Calculated properties

Co on the Si site at the (112)[1-10] symmetric tilt grain boundary in C11b MoSi2, one impurity atom per 0.82 nm² | r²SCAN (remark: not checked against measurements; the solute relaxes over 1 Å off that site) | segregation energy from a substitutional site in bulk MoSi2 (negative if bound) (most stable site) -1.10 eV
Cu replacing Mo at the coincidence heterointerface of the tetragonal polymorph of MoSi2, (110) face, and the Ti-terminated (111) face of TiN, 0.71 nm² of interface per solute atom, surface cell ratio 4:9, relative rotation 0.1°, residual TiN strain 0.9% / 0.6% | GGA-PBEsol (remark: not checked against measurements; an idealized interface, with no sites tried inside the TiN) | segregation energy from a substitutional site in bulk MoSi2 (negative if bound) (most stable site) -2.18 eV